## amorphous In-Ga oxide (In:Ga = 3:1), O atom (of a hydroxyl; neighbours In at 2.18 Å (which has 6 O), In at 2.20 Å (5 O), In at 2.33 Å (6 O); H at 0.971 Å; 0.97 Å from the defect) at interstitial H (charge +1; as a hydroxyl; nearest metals In at 2.7 Å, In at 2.7 Å, In at 2.8 Å, Ga at 3.1 Å and In at 3.5 Å)
r2SCAN with half a core hole results
remark: such values missed their lab check; a learned potential made the glass
oxygen K-edge absorption threshold shift ΔE relative to the same atom in the absence of the defect: 2.48 eV
O K-edge XAS centroid shift vs. the same atom in the defect-free structure: 1.42 eV

## amorphous In-Ga-Zn oxide (In:Ga:Zn = 1:3:6), O atom (neighbours Zn at 1.90 Å (which has 4 O), Zn at 1.92 Å (4 O), Zn at 1.96 Å (4 O), Zn at 2.34 Å (4 O); 2.35 Å from the defect) at an O vacancy (charge 0; the missing O was bonded to 1 Ga and 3 Zn; nearest metals Zn at 1.5 Å, Ga at 1.6 Å, Zn at 2.0 Å, Zn at 2.7 Å and Zn at 3.5 Å)
LAK with a full core hole on r2SCAN geometries results
remark: such values missed their lab check; a learned potential made the glass
oxygen K-edge absorption threshold shift ΔE relative to the same atom in the absence of the defect: -0.20 eV
O K-edge XAS centroid shift vs. the same atom in the defect-free structure: -0.19 eV

## a-In–Ga–Zn–O with cation ratio In:Ga:Zn = 3:1:1, O atom (neighbours Ga at 1.86 Å (which has 4 O), Ga at 2.09 Å (4 O), In at 2.17 Å (6 O), In at 2.33 Å (6 O); 2.36 Å from the defect) at an O vacancy (charge 0; the missing O was bonded to 1 In and 2 Ga; nearest metals In at 1.5 Å, Ga at 1.6 Å, Ga at 2.4 Å, Zn at 2.7 Å and In at 3.4 Å)
LAK with a full core hole on r2SCAN geometries results
remark: such values missed their lab check; a learned potential made the glass
oxygen K-edge absorption threshold shift ΔE relative to the same atom in the absence of the defect: -0.17 eV
O K-edge XAS centroid shift vs. the same atom in the defect-free structure: -0.32 eV

## a-In–Ga–Zn–O with cation ratio In:Ga:Zn = 1:1:4, O atom (neighbours Zn at 1.99 Å (which has 4 O), Zn at 2.07 Å (3 O), In at 2.11 Å (5 O), In at 2.22 Å (6 O); 3.22 Å from the defect) at an O vacancy (charge 0; the missing O was bonded to 4 Zn; nearest metals Zn at 1.6 Å, Zn at 1.7 Å, Zn at 1.8 Å, Zn at 1.8 Å and Ga at 3.5 Å)
r2SCAN with half a core hole results
remark: such values missed their lab check; a learned potential made the glass
oxygen K-edge absorption threshold shift ΔE relative to the same atom in the absence of the defect: -0.14 eV
O K-edge XAS centroid shift vs. the same atom in the defect-free structure: 0.07 eV

## amorphous Ga-Zn oxide (Ga:Zn = 5:1), O atom (neighbours Ga at 1.78 Å (which has 4 O), Ga at 1.79 Å (5 O); 2.93 Å from the defect) at an O vacancy (charge 0; the missing O was bonded to 3 Ga; nearest metals Ga at 1.4 Å, Ga at 1.5 Å, Ga at 2.1 Å, Ga at 3.2 Å and Ga at 3.3 Å)
r2SCAN with a full core hole results
remark: such values missed their lab check; a learned potential made the glass
oxygen K-edge absorption threshold shift ΔE relative to the same atom in the absence of the defect: -1.50 eV
O K-edge XAS centroid shift vs. the same atom in the defect-free structure: -0.19 eV

## reduced-density amorphous InGaZnO4 (ρ = 4.75 g cm⁻³), O atom (of a hydroxyl; neighbours Zn at 1.91 Å (which has 3 O), Ga at 1.95 Å (4 O); H at 0.972 Å; 0.97 Å from the defect) at interstitial H (charge +1; as a hydroxyl; nearest metals Zn at 2.4 Å, Ga at 2.5 Å, Zn at 2.7 Å, Zn at 3.3 Å and Zn at 3.3 Å)
LAK with a full core hole on r2SCAN geometries results
remark: such values missed their lab check; a learned potential made the glass; includes a lasting rearrangement of the glass
oxygen K-edge absorption threshold shift ΔE relative to the same atom in the absence of the defect: 1.78 eV
O K-edge XAS centroid shift vs. the same atom in the defect-free structure: 0.86 eV

## a-In–Ga–Zn–O with cation ratio In:Ga:Zn = 2:1:1, O atom (neighbours Ga at 1.83 Å (which has 4 O), Zn at 1.94 Å (4 O), In at 2.11 Å (5 O); 3.02 Å from the defect) at an O vacancy (charge +2; the missing O was bonded to 1 In, 2 Ga and 1 Zn; nearest metals Ga at 2.1 Å, Ga at 2.3 Å, In at 2.7 Å, Ga at 3.0 Å and Zn at 3.0 Å)
r2SCAN with a full core hole results
remark: such values missed their lab check; a learned potential made the glass; includes a lasting rearrangement of the glass
oxygen K-edge absorption threshold shift ΔE relative to the same atom in the absence of the defect: -0.08 eV
O K-edge XAS centroid shift vs. the same atom in the defect-free structure: 0.01 eV

## a-In–Ga–Zn–O with cation ratio In:Ga:Zn = 1:2:1, O atom (neighbours Ga at 1.82 Å (which has 4 O), In at 2.11 Å (5 O), In at 2.18 Å (5 O); 3.09 Å from the defect) at an O vacancy (charge 0; the missing O was bonded to 2 In and 1 Ga; nearest metals Zn at 1.5 Å, Ga at 1.8 Å, In at 2.2 Å, In at 2.4 Å and In at 3.7 Å)
LAK with a full core hole on r2SCAN geometries results
remark: such values missed their lab check; a learned potential made the glass
oxygen K-edge absorption threshold shift ΔE relative to the same atom in the absence of the defect: 0.05 eV
O K-edge XAS centroid shift vs. the same atom in the defect-free structure: 0.03 eV

## a-In–Ga–Zn–O with cation ratio In:Ga:Zn = 1:1:2, O atom (neighbours Ga at 1.95 Å (which has 4 O), Zn at 2.05 Å (4 O), Ga at 2.14 Å (3 O), Ga at 2.19 Å (5 O); 2.92 Å from the defect) at an O vacancy (charge 0; the missing O was bonded to 2 Ga and 1 Zn; nearest metals Ga at 1.5 Å, Ga at 1.8 Å, Ga at 3.2 Å, Zn at 3.3 Å and Zn at 3.4 Å)
LAK with a full core hole on r2SCAN geometries results
remark: such values missed their lab check; a learned potential made the glass; includes a lasting rearrangement of the glass
oxygen K-edge absorption threshold shift ΔE relative to the same atom in the absence of the defect: -0.11 eV
O K-edge XAS centroid shift vs. the same atom in the defect-free structure: -0.27 eV

## a-In-Ga-O (cation ratio In:Ga = 1:5), O atom (neighbours Ga at 1.96 Å (which has 4 O), Ga at 1.97 Å (4 O), In at 2.18 Å (5 O), In at 2.38 Å (6 O); 2.25 Å from the defect) at an O vacancy (charge +2; the missing O was bonded to 1 In and 2 Ga; nearest metals Ga at 2.1 Å, In at 2.3 Å, Ga at 3.1 Å, Ga at 3.5 Å and In at 3.6 Å)
r2SCAN with a full core hole results
remark: such values missed their lab check; a learned potential made the glass
oxygen K-edge absorption threshold shift ΔE relative to the same atom in the absence of the defect: 0.40 eV
O K-edge XAS centroid shift vs. the same atom in the defect-free structure: 0.02 eV

## a-In–Ga–Zn–O with cation ratio In:Ga:Zn = 2:2:1, O atom (of a hydroxyl; neighbours Ga at 1.93 Å (which has 4 O), Zn at 2.05 Å (4 O), In at 2.24 Å (6 O); H at 0.980 Å; 0.98 Å from the defect) at interstitial H (charge +1; as a hydroxyl; nearest metals Ga at 2.4 Å, Zn at 2.6 Å, In at 2.7 Å, Ga at 2.8 Å and In at 2.9 Å)
r2SCAN with half a core hole results
remark: such values missed their lab check; a learned potential made the glass
oxygen K-edge absorption threshold shift ΔE relative to the same atom in the absence of the defect: 2.58 eV
O K-edge XAS centroid shift vs. the same atom in the defect-free structure: 1.31 eV

## amorphous In-Ga-Zn oxide (In:Ga:Zn = 5:1:6), O atom (of a hydroxyl; neighbours In at 2.24 Å (which has 6 O), In at 2.28 Å (6 O), In at 2.34 Å (6 O); H at 0.996 Å; 1.0 Å from the defect) at interstitial H (charge +1; as a hydroxyl; nearest metals Zn at 2.4 Å, In at 2.5 Å, In at 2.6 Å, In at 2.7 Å and In at 3.0 Å)
r2SCAN with a full core hole results
remark: such values missed their lab check; a learned potential made the glass; the structure isn't a minimum in HSE06
oxygen K-edge absorption threshold shift ΔE relative to the same atom in the absence of the defect: 1.82 eV
O K-edge XAS centroid shift vs. the same atom in the defect-free structure: 1.21 eV